First-principles data

β-Si3N4(0001) with 6.0 NH2 and 6.0 NH per nm², reaction N-H* + SiPh(OMe)3 → N-SiPh(OMe)2* + MeOH (first ligand exchange), 1.50 nm² cell; HSE06-D3(BJ)//r²SCAN+rVV10 (remark: not checked against measurements); pre-reaction adsorption energy, negative when bound -0.83 eV; energy of the separated products relative to the separated reactants -0.35 eV; E(separated products, best site found) − E(separated reactants) -0.41 eV; reaction energy to the adsorbed product state, referenced to the separated reactants, before desorption -0.81 eV; desorption energy of the volatile product 0.45 eV
initially bare CoSi2(111), ending in a Si-Co-Si trilayer, after adsorbing 24.6 H per nm², removal of one surface atom as CoH(g), 1.10 nm² cell; r²SCAN+rVV10 (remark: not checked against measurements; a rebuilt layer, which a real surface needn't reach; an upper bound); energy cost of removal at the easiest site found, with any ligands abstracted from the surface 4.57 eV
HfO₂ (hafnium(IV) oxide) [Pca2₁], nearest-neighbor Vac_O–C_O pair, charge -1, spin 1/2, on the O site with 3 Hf at a mean 2.10 Å and the O site with 4 Hf at a mean 2.18 Å, about C1 symmetry, nucleus: Hf with 6 O at 2.09 to 2.21 Å, with the most spin; DD-PBE0 on HSE06 geometries (remark: hardly checked against measurements for such a metal; this charge is never the stable one; the electron may be partly the host's own; the orbital term is left out, and may be large; the isotropic part lacks core polarization); ¹⁷⁷Hf Fermi contact hyperfine interaction 296 MHz; axial part (A∥ − A_iso)/2 of the ¹⁷⁷Hf hyperfine tensor 16.4 MHz
Rh self-diffusion along the coincidence interface of Rh(111) with β-Si3N4(0001), matched at 25:3 surface cells, rotated by 30°, Si3N4 strained by 2% and 2%; r²SCAN (remark: this method missed its lab check; an idealized interface); diffusion barrier of the Rh vacancy along [-101] 1.22 eV; diffusion barrier of the Rh vacancy along [1-21] 1.22 eV; energy barrier for migration of rhodium self-interstitials parallel to [-101] 2.34 eV; energy barrier for migration of rhodium self-interstitials parallel to [1-21] 2.34 eV
Ru monomer on W(100); RPBE (remark: the same calculation in r2SCAN+rVV10 missed its lab check on metal adatoms); adatom adsorption energy, E_ads = E(slab+atom) − E(slab) − E(atom) -6.404 eV
bare (0001) surface of α-Al₂O₃, ordered monolayer of the carboxylic acid C13H10O2 (R-COOH → RCOO* + H*, R = biphenyl-4-yl, H* on a surface anion), 2.56 molecules per nm², 1 per cell; rev-vdW-DF2; average number of bonds formed with the substrate 2 per molecule; bond length ⟨r(O_mol–Al_surf)⟩ 1.88 Å
InGaZnO₄ quenched into the amorphous state at 270 K ps⁻¹, O atom (bonded to 1 In, 1 Ga and 1 Zn; 3.62 Å from the defect) at an O vacancy (charge 0; the missing O was bonded to 1 In, 1 Ga and 2 Zn; nearest metals Ga at 1.7 Å, In at 1.8 Å, Zn at 2.5 Å, Zn at 2.6 Å and Ga at 3.4 Å); r²SCAN (remark: not checked against measurements; a learned potential made the glass; with the core hole its sign may differ); initial-state O 1s core-level shift (CLS) from the mean O binding energy in the defect-free film 0.06 eV; ΔEB(O 1s, initial state) with respect to the same site in the defect-free cell 0.22 eV
Ag-substituted Σ5 (310)[001] STGB (Al site) of CsCl-type RuAl, 1.18 solute atoms per nm²; r²SCAN + Landauer transport (remark: this method missed its lab check on pure metals' clean boundaries; may not be converged); added area-specific resistance vs. the undoped boundary 0.1 fΩ m²; AR 2.49 fΩ m²; average probability of electron reflection 76.5 %; Landauer conductance per unit area 0.3074 ×10¹⁵ S/m²
TiI₄ adsorbed on the clean Mo(110) surface, coverage 0.89 per nm², intact; r²SCAN+rVV10 (remark: partly dissociated, with a bond stretched by over 18%; at best metastable, as a reacted form is lower in r2SCAN+rVV10); surface distortion energy 0.29 eV; adsorbate deformation energy 3.66 eV; interaction term of the adsorption energy, with adsorbate and surface in their deformed geometries -10.26 eV; non-local dispersion part of the adsorption energy -1.17 eV; adsorption-induced change in zero-point energy 0.01 eV; highest normal-mode wavenumber of the adsorbate in the harmonic approximation 276 cm⁻¹
an isolated pair of neutral Ge and Sr atoms, lowest electronic state found, head-on collision, by centre-of-mass energy; scalar-relativistic PBE0 (remark: not checked against measurements); r_min(E = 1000 eV) 0.613 Å; r_min(E = 3000 eV) 0.4296 Å
ordered Hf₀.₅Zr₀.₅O₂ [Pc], nearest-neighbor Oᵢ–Hᵢ pair, polar orthorhombic phase, Hf and Zr in alternate (001) planes, charge 0, spin 1/2, about C1 symmetry, nucleus: Hf with 7 O at 2.02 to 2.25 Å, 2.08 Å from the atom with the most spin; PBEsol on HSE06 geometries (remark: this charge is never the stable one); ∫(ρ↑ − ρ↓) dV over the atom's Voronoi cell -0.010 electrons
B2 LuPd; RPBE + Boltzmann transport (remark: the same calculation in r2SCAN missed its lab check); phonon contribution to the electrical resistivity at 295 K 7.83 μΩ-cm; phonon contribution to the electrical resistivity at 373 K 9.96 μΩ-cm; phonon contribution to the electrical resistivity at 673 K 18.1 μΩ-cm
the gas-phase reaction Sb(OMe)3 → Sb(OMe)2 + OMe; a collision-limit estimate on r²SCAN-D4//PBE0-D3(BJ) (remark: not checked against measurements); log10 of an upper bound on the high-pressure rate constant in s⁻¹ at 200 °C -14.0; log10 of an upper bound on the high-pressure rate constant in s⁻¹ at 300 °C -8.3; log10 of an upper bound on the high-pressure rate constant in s⁻¹ at 400 °C -4.3
CH₂CHCH* → C₂H₂* + CH₂* on Si-terminated IrSi(011) (b < a < c); r²SCAN+rVV10//rev-vdW-DF2 (remark: not checked against measurements); reaction energy at infinite separation of the adsorbed species 0.43 eV
Ta at the [1-10]-tilt Σ11 (113) symmetric grain boundary in fcc Ir, substituting for Ir, 8.16 solute atoms per nm²; PBEsol + Landauer transport (remark: the same calculation in r2SCAN missed its lab check on pure metals' clean boundaries; may not be converged); added area-specific resistance vs. the undoped boundary 0.619 fΩ m²; AR 0.898 fΩ m²; average probability of electron reflection 64.7 %; Landauer conductance per unit area 0.7209 ×10¹⁵ S/m²
K₃Hg₁₁ [Immm], r2SCAN structure, axes a < b < c; r²SCAN; average carrier speed at the Fermi level 6.49 ×10⁵ m/s
gaseous SnCl3(NH2), name: amidotrichlorotin; ωB97M-V without VV10//ωB97X-D3(BJ); electric dipole moment 2.42 D
bare Au(111), ordered monolayer of the thiol C12H10S (R-SH → RS* + ½ H2, R = biphenyl-4-yl); optB88-vdW on rev-vdW-DF2 geometries (remark: this kind of calculation missed its lab check; without the metal adatoms that real thiolates bind; without the herringbone reconstruction); packing density with the lowest energy per molecule among 3.43, 3.92 and 4.58 3.43 molecules/nm²
polar orthorhombic (Pca21) ZrO2 with Ca on 3.12% of the cation sites and compensating vacancies on 1.56% of the O sites, clamped to the polar phase's (111) plane at +2% biaxial strain, in its own lowest orientation, one quasi-random Zr31CaO63 cell; GGA-PBEsol (remark: not checked against measurements); relative energy (polar Pca2_1 film = 0) 0.0 meV per formula unit
cleavage of the Si–O bond by aqueous OH⁻ in the Si(OH)₃-OSi(OH)₃ cluster model of SiO₂, 4 further explicit waters, etchant at 1 mol/L, associative path; LC-ωPBE-D3(BJ)/SMD//B3LYP-D4 (remark: this method missed its lab check); ΔG‡(25 °C, largest rise from reactants or any earlier minimum) 64.8 kJ/mol; decadic logarithm of the Eyring–Polanyi rate per bond in s⁻¹ at 25 °C with etchant at 1 mol dm⁻³ 1.4
gas-phase dissociative ionization e⁻ + SiCl3(OMe) → SiCl2(OMe)⁺ + Cl + 2 e⁻; ωB97M-V//ωB97X-D3(BJ) (remark: not checked against measurements); reaction threshold energy from thermochemistry at 0 K 12.04 eV
zincblende carborundum, nearest-neighbor Vac_Si–O_C pair, 3C polytype, charge 0, spin 1, about C3v symmetry, nucleus: C with 3 Si at 1.83 Å, with the most spin, mean of 3 alike; HSE; ¹³C Fermi contact term a 69.0 MHz; dipolar ¹³C hyperfine coupling constant T (A∥ = a_iso + 2T) 23.2 MHz; ∫(ρ↑ − ρ↓) dV over the atom's Voronoi cell 0.536 electrons; l = 0 projected spin population in the atom's PAW sphere 0.028 electrons; atomic p spin population ρp (PAW sphere) 0.268 electrons
amorphous SiO₂ with 4.1 OH per 100 Å² of surface, reaction MoF6 → MoF5* + F* at a full inhibitor layer of acetic acid (bound by AcOH + OH* → C2H3O2* + H2O; 3.4 per nm²), less one molecule per cell,, 1.45 nm² cell; r²SCAN+rVV10 (remark: an unconfirmed saddle; one patch of a glass that a learned potential made; the slab has a lower form); reacting Mo-O distance at the transition state 1.91 Å; reacting F-Si distance at the transition state 1.66 Å; reacting Mo-F distance at the transition state 2.42 Å; reacting O-Si distance at the transition state 2.50 Å
an isolated pair of neutral Ti and Nb atoms, lowest electronic state found, relative to the separate atoms; scalar-relativistic PBE0 (remark: not checked against measurements); E_int at R = 0.6 Å 878.3 eV; E_int at R = 0.7 Å 519.9 eV; E_int at R = 0.8 Å 302.8 eV; E_int at R = 0.9 Å 178.4 eV; E_int at R = 1 Å 108.2 eV; E_int at R = 1.1 Å 65.04 eV
single Mo adatom on 1 ML pseudomorphic Ti/Ta(110); GGA-PBEsol (remark: not checked against measurements; the program warned about an electronic state; the added element's arrangement is assumed); lowest hopping diffusion barrier 0.564 eV; activation energy for adatom exchange with a surface atom 0.639 eV
interstitial H in amorphous In-Zn oxide (In:Zn = 1:2), charge -1, with H bonded to In at 1.83 Å, Zn at 1.87 Å, Zn at 2.09 Å, and 2.30 Å from the nearest O; r²SCAN (remark: a learned potential made the glass; this method's wavenumbers just missed their lab check); harmonic ν_max of H 1544 cm⁻¹; net atomic charge of H from Bader analysis -0.45 e
aqueous cleavage of the Si-O bond of Si(OPO(OH)2)(OSiH3)2-OSiH3 (a cluster model of SiO2) by water, 3 further explicit waters, in pure water, associative path; LC-ωPBE-D3(BJ)/SMD//B3LYP-D4 (remark: this method missed its lab check); G_rel of the reactant complex (RC) at 25 °C, with the infinitely separated reactants set to zero -20.7 kJ/mol; G(TS1) − G(separated reactants) for Si–O formation at 25 °C 24.5 kJ/mol; Gibbs free energy of the first intermediate (adduct) relative to the separated reactants at 25 °C 22.0 kJ/mol; free energy of the hydrogen-transfer transition state TS2 with respect to the isolated reactants at 25 °C 23.8 kJ/mol; Gibbs free energy change from the separated reactants to the second intermediate, an adduct, at 25 °C 21.4 kJ/mol; G(INT3, adduct) − G(separated reactants) at 25 °C 34.6 kJ/mol
an interstitial O2 molecule in amorphous In-Zn oxide (In:Zn = 5:1), at a site beside a void where it rests at charge 0 as a triplet O2 molecule, with O bonded to no metal, and O bonded to no metal, Fermi level at the conduction band minimum, against O2 gas; r²SCAN (remark: a learned potential made the glass; not checked against measurements, and a related check on crystals missed; without dispersion; one site in one model; in a larger cell the conduction band may take its electrons; includes a lasting rearrangement of the glass); formation energy in charge state -2 0.64 eV
gas-phase dissociative ionization e⁻ + NEt3 → NEt2 + C2H5⁺ + 2 e⁻, parent molecule: triethylamine; PBE0-D3(BJ)//ωB97X-D3(BJ); reaction threshold energy from thermochemistry at 0 K 11.13 eV
OH-covered wurtzite CoO(0001) (5.7 bridging OH/nm²) as a model for the native oxide on Co, reaction O-H* + Hf(NMe2)4 → O-Hf(NMe2)3* + HNMe2 (Hf(NMe2)4 = tetrakis(dimethylamido)hafnium) at a full inhibitor layer of acetylacetone (enol) (bound by Hacac + OH* → C5H7O2* + H2O; 2.8 per nm²), 1.40 nm² cell, gas at 10 Pa; transition-state theory on r²SCAN+rVV10 (remark: not checked against measurements; from a constrained structure, not a true saddle; the true top may be higher; with estimated vibrations); Ea(from adsorbed state, 250 °C) in the Arrhenius rate law 1.55 eV; log10 of the pre-exponential factor for the reaction from the adsorbed state in s⁻¹ at 250 °C 9.9; log10 k_fwd (k_fwd in s⁻¹, adsorbed reactant) at 250 °C -5.1; log10 of the reverse rate constant in s⁻¹ at 250 °C 7.4; log10 of the reactive sticking probability at 250 °C -17.9
SiHCl₃ on wurtzite-type ZnO(10-10) bearing 3.0 singly coordinated OH, 3.0 bridging OH and 3.0 molecular H₂O per nm², coverage 0.75 per nm², intact; r²SCAN+rVV10 (remark: at best metastable, as a reacted form is lower in r2SCAN+rVV10; a bond of the surface opens); min. d(Cl–Zn), adsorbate Cl to surface Zn 2.57 Å; min. d(Si–O), adsorbate Si to surface O 1.78 Å; shortest hydrogen bond donated by surface O-H groups, H···Cl distance 2.17 Å; largest change in Si-Cl bond length on adsorption 0.284 Å; largest change in Si-H bond length on adsorption 0.029 Å
MgCl2(10-14), reaction Mg* + 2 Cl* + HCOOH(g) → Mg vacancy + MgCl(HCOO)(g) + HCl(g) at a top Mg atom (originally bonded to 5 Cl), 1.56 nm² cell; RPBE//r²SCAN+rVV10 (remark: r2SCAN+rVV10 missed its lab check on which materials etch); ΔE_rxn per atom removed (overall reaction) 1.85 eV